DFT (r2SCAN) run on GeAsP in C2, monoclinic (remark: signs depend on the cell's orientation) finished: SHG coefficient d23 = 28.9 pm/V, SHG coefficient d16 = -19.4 pm/V, SHG coefficient d14 = 19.1 pm/V, SHG coefficient d22 = -0.70 pm/V
DFT (r2SCAN) run on KLaSiS₄ in P2₁, monoclinic (remark: signs depend on the cell's orientation) finished: SHG coefficient d16 = -1.49 pm/V, SHG coefficient d22 = 1.23 pm/V, SHG coefficient d23 = -0.83 pm/V, SHG coefficient d14 = 0.09 pm/V
DFT (r2SCAN) run on MgAu₂(SO₄)₄ in Fdd2, orthorhombic (remark: signs depend on the cell's orientation) finished: SHG coefficient d31 = 1.80 pm/V, SHG coefficient d33 = 1.11 pm/V, SHG coefficient d32 = 0.08 pm/V
DFT (r2SCAN) run on KHTeOF₄ in P2₁, monoclinic (remark: signs depend on the cell's orientation) finished: SHG coefficient d23 = -0.17 pm/V, SHG coefficient d14 = 0.16 pm/V, SHG coefficient d22 = 0.05 pm/V, SHG coefficient d16 = 0.03 pm/V
DFT (r2SCAN) run on Li2VO2(PO4) in Pna21 (remark: signs depend on the cell's orientation) finished: SHG coefficient d32 = -3.27 pm/V, SHG coefficient d31 = 2.05 pm/V, SHG coefficient d33 = 0.32 pm/V
DFT (r2SCAN) run on ordered Mg₀.₅Cd₀.₅Se₀.₅S₀.₅ in R3m, rhombohedral (remark: signs depend on the cell's orientation) finished: SHG coefficient d33 = -12.0 pm/V, SHG coefficient d22 = 7.58 pm/V, SHG coefficient d31 = 2.49 pm/V
DFT (r2SCAN) run on HgAl2Te4 in I-4 (remark: signs depend on the cell's orientation) finished: SHG coefficient d14 = 74.4 pm/V, SHG coefficient d31 = -15.6 pm/V
DFT (r2SCAN) run on Al₇BN₈ in Cm, monoclinic (remark: signs depend on the cell's orientation) finished: SHG coefficient d11 = 3.29 pm/V, SHG coefficient d33 = 0.51 pm/V, SHG coefficient d12 = -0.25 pm/V, SHG coefficient d32 = -0.09 pm/V, SHG coefficient d31 = 0.05 pm/V, SHG coefficient d13 = 0.01 pm/V
DFT (r2SCAN) run on ordered Sc₀.₅Al₀.₅N in Pmc2₁, orthorhombic (remark: signs depend on the cell's orientation) finished: SHG coefficient d31 = 6.59 pm/V, SHG coefficient d32 = 5.28 pm/V, SHG coefficient d33 = -4.10 pm/V
DFT (r2SCAN) run on La₃WO₆(BO₃) in P6₃, hexagonal (remark: signs depend on the cell's orientation) finished: SHG coefficient d33 = -0.76 pm/V, SHG coefficient d31 = 0.50 pm/V
DFT (r2SCAN) run on TlP5 in Pmc21 (remark: signs depend on the cell's orientation) finished: SHG coefficient d32 = -79.6 pm/V, SHG coefficient d33 = 27.9 pm/V, SHG coefficient d31 = 2.46 pm/V
DFT (r2SCAN) run on Ba₄SbPO in I4mm, tetragonal (remark: signs depend on the cell's orientation) finished: SHG coefficient d33 = 34.0 pm/V, SHG coefficient d31 = -15.4 pm/V
DFT (r2SCAN) run on half-Heusler YNiBi in F-43m (remark: signs depend on the cell's orientation) finished: SHG coefficient d14 = -783 pm/V
DFT (r2SCAN) run on TlNO₂ in P3₁21, trigonal (remark: signs depend on the cell's orientation) finished: SHG coefficient d11 = 1.25 pm/V
DFT (r2SCAN) run on Mg₃In₂Se₆ in R3, rhombohedral (remark: signs depend on the cell's orientation) finished: SHG coefficient d33 = 18.9 pm/V, SHG coefficient d11 = 12.6 pm/V, SHG coefficient d31 = -5.43 pm/V, SHG coefficient d22 = 0.10 pm/V
DFT (r2SCAN) run on MoO₃ in Pc, monoclinic (remark: signs depend on the cell's orientation) finished: SHG coefficient d11 = 48.8 pm/V, SHG coefficient d33 = -40.6 pm/V, SHG coefficient d32 = -32.3 pm/V, SHG coefficient d12 = 4.02 pm/V, SHG coefficient d31 = -1.40 pm/V, SHG coefficient d13 = 1.37 pm/V
DFT (r2SCAN) run on BaB4S7 in Pmn21 (remark: signs depend on the cell's orientation) finished: SHG coefficient d33 = -17.6 pm/V, SHG coefficient d31 = 8.16 pm/V, SHG coefficient d32 = 4.79 pm/V
DFT (r2SCAN) run on wurtzite CuI in P6₃mc, hexagonal (remark: signs depend on the cell's orientation) finished: SHG coefficient d31 = 3.06 pm/V, SHG coefficient d33 = -1.30 pm/V
DFT (r2SCAN) run on Ba₆Nb₂O₁₁ in P1, triclinic (remark: signs depend on the cell's orientation) finished: SHG coefficient d22 = -0.74 pm/V, SHG coefficient d23 = 0.69 pm/V, SHG coefficient d12 = -0.40 pm/V, SHG coefficient d11 = -0.28 pm/V, SHG coefficient d16 = -0.25 pm/V, SHG coefficient d13 = 0.18 pm/V
DFT (r2SCAN) run on Cs3Ta(O2)4 in I-42m (remark: signs depend on the cell's orientation) finished: SHG coefficient d14 = -1.07 pm/V
DFT (r2SCAN) run on ordered MgTe₀.₇₅Se₀.₂₅ in P4̄m2, tetragonal (remark: signs depend on the cell's orientation) finished: SHG coefficient d31 = 8.11 pm/V
DFT (r2SCAN) run on ordered BaHf₀.₇₅Ti₀.₂₅O₃ in Amm2, orthorhombic (remark: signs depend on the cell's orientation) finished: SHG coefficient d33 = -2.65 pm/V, SHG coefficient d31 = -2.37 pm/V, SHG coefficient d32 = -0.14 pm/V
DFT (r2SCAN) run on Li2ZnSiO4 in Pmn21 (remark: signs depend on the cell's orientation) finished: SHG coefficient d33 = 0.72 pm/V, SHG coefficient d32 = -0.28 pm/V, SHG coefficient d31 = -0.02 pm/V
DFT (r2SCAN) run on ZnSe in R3m, rhombohedral (remark: signs depend on the cell's orientation) finished: SHG coefficient d33 = 25.1 pm/V, SHG coefficient d31 = -10.5 pm/V, SHG coefficient d22 = 3.68 pm/V